Calculated properties

At the r2SCAN+U level, Co3Mn7O11 in Pm shows a density of 5.44 g/cm^3 and a decomposition energy ΔEd (compound minus competing phases) of 78 meV atom⁻¹.
At the DFT-r2SCAN level, Be2(BO3)(OH)·H2O in P1 shows a density of 2.06 g/cm^3, a decomposition energy ΔEd (compound minus competing phases) of -2 meV atom⁻¹ and a cohesive energy per atom of 5.31 eV per atom. Experiment gives Be2(BO3)(OH)(H2O) (berborite, 1T, P3) a density of 2.05 g/cm³ (calculated from X-ray cell).